## CuAlTi₂O₆ [R3], -0.75% biaxial strain in the (0001) plane
GGA-PBEsol results
E_strain: 1.491 meV/atom
mean in-plane stress (negative in compression): -3.320 GPa